Computed values

[r²SCAN] calcium tin oxide (Ca6Sn2O) (Fm-3m), (111) facet, 11.2 Å thick layer: surface energy γ = 0.94 J m⁻²
[BEEF-vdW] Mg-La-Au-Sn compound Mg2La3Au3Sn (Amm2), (010) facet, 19.6 Å thick layer: work function Φ = 3.28 eV